DFT results

## pristine TiN (100) facet, surface Ti atom (bonded to 5 N, and to C of the adsorbate; 0.1 Å above the adsorbate-free surface's top heavy atom) beside intact adsorbed HCHO, θ = 0.86 nm⁻²
r2SCAN ΔSCF on r2SCAN+rVV10 geometries results
remark: its lab check passed, but had no case like this
binding energy offset of the titanium 2p3/2 photoemission peak from the substrate's own peak: 0.30 eV
initial-state component of the Ti 2p3/2 binding energy shift with respect to the substrate line: 0.25 eV
final-state contribution to the Ti 2p3/2 core-level shift relative to the substrate peak: 0.05 eV

## clean (001)-oriented C54 TiSi₂ surface, Ti atom (in C9H24N3Ti; bonded to 3 N, and to 2 Si and Ti of the surface) of reacted Ti(NEtMe)4 (split into C9H24N3Ti (on Si and Ti) and C3H8N (on Ti)), θ = 0.64 nm⁻²
RPBE ΔSCF on r2SCAN+rVV10 geometries results
remark: its lab check passed, but had no case like this; the thin slab distorts; the surface is metastable, as it has a lower form; other products may be lower; less sure for a transition metal in a compound
binding energy offset of the titanium 2p3/2 photoemission peak from the substrate's own peak: 1.33 eV